compound  space group  functional  result
Y2Co2SiC  Immm  DFT (r2SCAN)  elastic constant (C44) 22.0 GPa; elastic constant (C55) 33.8 GPa; elastic constant (C66) 65.0 GPa
Ba2Pt6ZnB  R-3m  DFT (r2SCAN)  nearest neighbours (Pt–B) 2.15 Å; nearest neighbours (Pt–Zn) 2.63 Å; nearest neighbours (Ba–Pt) 3.22 Å
Cs2HgTe2  I4/mmm  r2SCAN+rVV10 shifted to the HSE06 gap  theoretical onset above band gap 0.58 eV; onset of direct absorption at 10 per μm 3.27 eV; direct absorption at 589 nm 0.00 per μm; efficiency of an ideal solar cell 0.5 μm thick by direct absorption 4.9 %
Cu2Ge  P4/nmm  DFT (r2SCAN)  resistivity times mean free path along worst axis 9.79 ×10⁻¹⁶ Ω m²